compound; symmetry; case; functional; remark; result
solid Ni(C8H16N3S2)2 (C8H16N3S2 has SMILES CCN(CC)C([S-])=NC(=S)N(C)C); -; molecular solid, P21/c, 2 f.u. per primitive cell; rev-vdW-DF2; "this method missed its lab check on differences between like compounds; this functional's sublimation energies depend on the pseudopotentials"; "static sublimation energy without vibrational contributions 224.3 kJ mol⁻¹; sublimation enthalpy at 298 K from the static energy with a −2RT correction 219.4 kJ mol⁻¹; intermolecular cohesive energy (molecules fixed in their crystal conformation) 235.1 kJ mol⁻¹; intramolecular energy change on going from the crystal conformation to the relaxed gas-phase conformation -10.8 kJ mol⁻¹"
beta-Si₃N₄; #176; defect pair of a substitutional Al impurity at the Si site and a substitutional C impurity at the Si site, charge -1, atom: Al with 4 N at 1.83 to 1.86 Å, part of the defect; r²SCAN; -; Al Bader charge q (ground state) 2.42 e
overlayer of C₆H₆ on Al-terminated Al₃Ti(110); -; lateral cell area: 1.87 nm²; rev-vdW-DF2; -; "Φ(θ = 2.1 nm⁻²) 3.83 eV; adsorbate Bader charge, averaged over the adlayer, at 2.1 adsorbates/nm² -0.06 e"
adsorbate-free Mo(110); -; S atom (bonded to 4 Mo of the surface) of reacted H2S (split into S (on Mo) and 2 × H (on Mo)), 0.89 nm⁻² coverage; PBEsol ΔSCF on r2SCAN+rVV10 geometries; other products may be lower; sulfur 2p3/2 electron binding energy below the Fermi level after calibration against a single experimental peak 161.81 eV